First-principles data

clean Ru(0001) surface, reaction Ru(dmbd)(CO)3 → C9H9O3Ru* + H* (by C-H scission; Ru(dmbd)(CO)3 = tricarbonyl(2,3-dimethylbutadiene)ruthenium) at a full inhibitor layer of trimethoxy(propyl)silane (bound by Si(nPr)(OMe)3 → SiC6H15O3* + ½ H2; 1.9 per nm²), cell footprint 1.57 nm² by r²SCAN+rVV10 (remark: an unconfirmed saddle; the inhibitors move aside, over an unknown barrier) -> reacting C-H distance at the transition state 1.56 Å, reacting H-Ru distance at the transition state 1.69 Å, reacting C-Ru distance at the transition state 2.34 Å